First-principles data

## F on O's site in amorphous InGaZnO4 of low density (5.24 g/cm³), at an O site originally bonded to Ga at 1.86 Å, Ga at 1.90 Å, Zn at 2.03 Å, Zn at 2.27 Å
DFT-HSE06 results
remark: a learned potential made the glass; not checked against measurements; one site in one model
reaction energy Er for occupying the vacant O site from ½F2 (charge state going from 0 to +1, electron chemical potential at the CBM, negative if downhill): -4.26 eV
reaction energy Er for occupying the vacant O site from ½F2 (charge state going from +2 to +1, electron chemical potential at the CBM, negative if downhill): -3.86 eV